{"formula": "trigonal Mo2Pt2Se7Te", "sg": "P3m1, No. 156", "xc": "DFT (LDA)", "remark": "doubtful: it includes the strain energy of another functional's geometry", "formation energy [eV per atom]": -0.32}
{"formula": "LaNaOSe", "sg": "P4/nmm", "xc": "DFT-PBEsol", "remark": "without LO-TO splitting", "highest zone-center phonon frequency [cm⁻¹]": 452}
{"formula": "rhombohedral LuH2Br", "sg": "R-3m, No. 166", "xc": "optPBE-vdW", "volume [Å³ per atom]": 15.1}
{"formula": "tetragonal Zr3Te2", "sg": "I4/mmm, No. 139", "xc": "r2SCAN+D3(BJ)", "lowest optical phonon at the zone centre (negative if imaginary) [cm⁻¹]": 63.19}
{"formula": "tetragonal WAl3", "sg": "P4/mmm, No. 123", "xc": "DFT-PBEsol", "elastic constant C11 [GPa]": 274.4, "elastic constant C12 [GPa]": 86.45, "elastic constant C13 [GPa]": 56.97, "elastic constant C33 [GPa]": 244.2, "elastic constant C44 [GPa]": 63.71}
{"formula": "trigonal Ti3S2Se4", "sg": "P3m1, No. 156", "xc": "DFT (LDA)", "density of states within about 0.2 eV of the Fermi level [states/eV per atom]": 0.319}
{"formula": "orthorhombic TaW3N4", "sg": "Amm2, No. 38", "xc": "DFT (LDA)", "remark": "doubtful: it includes the strain energy of another functional's geometry", "formation energy [eV per atom]": -0.78}
{"formula": "monoclinic ZrReSn2S8", "sg": "C2/m, No. 12", "xc": "DFT-r2SCAN", "volume [Å³ per atom]": 23.2}
{"formula": "tetragonal Au4Ga3", "sg": "I4/mmm, No. 139", "case": "at the lattice parameters of Au4Al3", "xc": "DFT-r2SCAN", "density of states within about 0.2 eV of the Fermi level [states/eV per atom]": 0.218}
{"formula": "cubic Cs2LiMoF6", "sg": "Fm-3m, No. 225", "xc": "DFT (LDA)", "net magnetic moment [μB per atom]": 0.30}
{"formula": "cubic HfPtSi", "sg": "F-43m, No. 216", "xc": "DFT-r2SCAN", "formation energy [eV per atom]": -1.13}
{"formula": "CdHg2Zn2Te5", "sg": "I-4m2", "xc": "MACE-MPA-0 (machine-learned potential)", "formation energy [eV per atom]": -0.36}
{"formula": "monoclinic Cs5K3S2Se2", "sg": "Cm, No. 8", "case": "uniaxial strain ε = -2.4% along [100]", "xc": "DFT-PBEsol", "volume [Å³ per atom]": 41.3}
{"formula": "VPbO2", "sg": "R-3m", "case": "+1% uniaxial strain along [11-20]", "xc": "DFT-PBEsol", "lattice constant c [Å]": 20.69, "density [g/cm³]": 8.465, "mean distance to the nearest neighbour [Å]": 2.134, "shortest distance from Pb to its first shell of neighbours [Å]": 2.491, "longest distance from Pb to its first shell of neighbours [Å]": 2.491, "mean transverse strain [%]": -0.519}
{"formula": "monoclinic Gd2La2ON3", "sg": "Pm, No. 6", "xc": "SevenNet-l3i5 (machine-learned potential)", "shear modulus (Hill average) [GPa]": 63.19, "Young's modulus (Hill average) [GPa]": 164.1, "highest zone-centre vibration of the computed cell [cm⁻¹]": 438.9, "Poisson's ratio (Hill average)": 0.299, "longitudinal speed of sound in a polycrystal [km/s]": 5.218, "transverse speed of sound in a polycrystal [km/s]": 2.796}
{"formula": "Sn7STe6", "sg": "R-3m", "xc": "MACE-MPA-0 (machine-learned potential)", "volume [Å³ per atom]": 31.5}